At the harmonic transition-state theory on optB88-vdW//rev-vdW-DF2 level, the reaction Ru(tmm)* → Ru(CH2C(CH)CH2)* + H* on Ru(0001) precovered with 11.8 O per nm² (1.02 nm² cell, tmm: trimethylenemethane) (remark: the same calculation in rev-vdW-DF2 missed its lab check on clean surfaces' barriers; the layer rearranges into a higher form than its reference, and a lower one may exist) shows a log10(k_1/s⁻¹), forward step, T = 200 °C of -5.6, a log10(k_1/s⁻¹), forward step, T = 300 °C of -2.4, a log10(k_1/s⁻¹), forward step, T = 400 °C of -0.2 and a 300 °C reverse rate constant per site at unit coverages, log10(k/s⁻¹) of 7.2.
According to harmonic transition-state theory on RPBE//rev-vdW-DF2, Rh(CH2CHCH2)(CH2CHCH)* → Rh(CH2CHCH2)* + CH2CHCH* on Rh(111) (remark: the saddle has no imaginary mode on a rigid slab) has a log10(k_1/s⁻¹), forward step, T = 200 °C of 11.3, a log10(k_1/s⁻¹), forward step, T = 300 °C of 11.6, a log10(k_1/s⁻¹), forward step, T = 400 °C of 11.9 and a 300 °C reverse rate constant per site at unit coverages, log10(k/s⁻¹) of 11.6.
According to harmonic transition-state theory on RPBE//rev-vdW-DF2, the reaction tmm* + O* → CH2C(CH)CH2* + OH* on Mo(111) (tmm: trimethylenemethane) has a log10 k_fwd (s⁻¹ per site, unit coverages) at 200 °C of 1.9, a log10 k_fwd (s⁻¹ per site, unit coverages) at 300 °C of 3.7, a log10 k_fwd (s⁻¹ per site, unit coverages) at 400 °C of 5.0 and a 300 °C reverse rate constant per site at unit coverages, log10(k/s⁻¹) of 8.2.